Compound & Symmetry & Case & Method & Result \\
\hline
Rh$_2$ZnSi & P4/mmm & in the Rh$_2$ZnAl lattice & DFT-HSE06 & calculated band gap 0.00 eV \\
CuAl3P2Se2 & P-4m2 & +1% biaxial strain in the (001) plane & TASK & calculated band gap 1.50 eV \\
Ta$_2$VSi$_6$ & C222 & - & OFR2 & density of states within about 0.2 eV of the Fermi level 0.378 states/eV per atom \\
HfTiAg & P4/nmm & - & DFT-PBEsol & lowest optical phonon at the zone centre (negative if imaginary) 74.75 cm⁻¹ \\
Sn$_2$Sc$_2$S$_5$ & P-3m1 & - & DFT (LDA) & volume 21.4 Å³ per atom \\
Pd2Au2Sn & I4/mmm & - & optB88-vdW & formation energy -0.24 eV per atom \\
Ag2Cu2InSn & I4mm & - & MACE-MPA-0 (machine-learned potential) & volume 18.8 Å³ per atom \\
TiRhCu & C2/c & (010) plane strained biaxially by +4.5% & DFT-HSE06 & density of states within about 0.2 eV of the Fermi level 0.362 states/eV per atom; energy relative to the unstrained cell 53.97 meV/atom; mean in-plane stress, positive in tension 12.75 GPa \\
MgTiCuPt & F-43m & - & DFT-PBEsol & lowest optical phonon at the zone centre (negative if imaginary) 94.13 cm⁻¹; electron-phonon coupling constant λ 0.525; electrons' mean free path at 300 K 2.690 nm \\
MgHgSiGeP$_4$ & I-4 & - & DFT-HSE06 & density 4.333 g/cm³; mean distance to the nearest neighbour 2.336 Å; lattice constant a 5.692 Å; lattice constant c 10.63 Å; mean distance from Si to its 4 nearest neighbours 2.254 Å; mean distance from Ge to its 4 nearest neighbours 2.333 Å \\
La$_2$PdSi$_3$ & Pmm2 & +3% biaxial (001) strain at constant perpendicular cell length & DFT-HSE06 & calculated band gap 0.00 eV \\
BaYSe$_2$F & P4/mmm & - & DFT-r2SCAN & formation energy -2.88 eV per atom \\